Calculated properties

Crystal & Symmetry & Case & Method & Remark & Result \\
\hline
orthorhombic NiYO$_{3}$ perovskite & - & (121)-oriented surface & r2SCAN meta-GGA & on (121), next to Ni and O & r2SCAN dissociative adsorption energy of H$_{2}$ (adjacent fragments) -1.72 eV \\
Nb$_{3}$ZrSi$_{4}$ & Pm$\bar{3}$m & without spin polarization & r2SCAN meta-GGA & - & mass density 5.70 g/cc; energy of cohesion 5.80 eV per atom; total density of states (TDOS) at E$_{F}$ 0.601 per eV per atom \\
NbZr$_{3}$Se$_{8}$ & R$\bar{3}$m & - & r2SCAN meta-GGA & - & shear modulus G 14 GPa; elastic modulus 35 GPa \\
sulvanite NbCu$_{3}$Se$_{4}$ & P$\bar{4}$3m & - & r²SCANh & - & ΔH$_{f}$ -0.66 eV per atom \\